{"formula": "SrAg9Al2", "sg": "I41/amd", "xc": "r2SCAN", "reflectance at a wavelength of 450 nm [%]": 74, "reflectance at a wavelength of 550 nm [%]": 82, "reflectance at a wavelength of 633 nm [%]": 86, "reflectance at a wavelength of 650 nm [%]": 87}
{"formula": "dhcp gold", "xc": "r2SCAN", "reflectance at a wavelength of 450 nm [%]": 51, "reflectance at a wavelength of 550 nm [%]": 51, "reflectance at a wavelength of 633 nm [%]": 85, "reflectance at a wavelength of 650 nm [%]": 89}